- Hf-Mn-Co compound Hf3MnCo2 in P4/mmm: r2SCAN + SOC orbital contribution to the Mn magnetic moment with spins oriented along the c axis 0.007 μB, orbital contribution to the Co magnetic moment with spins oriented along the c axis 0.058 μB, Mn orbital moment for magnetization along [110] 0.001 μB, Co orbital moment for magnetization along [110] 0.058 μB